DFT results

the reaction RuCl4* → RuCl3* + Cl* on Ru(0001) precovered with 23.6 B per nm², 1.02 nm² cell | harmonic transition-state theory on RPBE//rev-vdW-DF2 (remark: the layer has a lower arrangement that the search missed; the barrier may be far too high, as the path may not begin at the reactant's lowest pose; the layer rearranges into a higher form than its reference, and a lower one may exist; the search may have missed a lower arrangement of the layer; may be too fast, as any rise to the separated fragments isn't counted) | log10 of the reaction probability per collision from the gas (300 °C) 0.0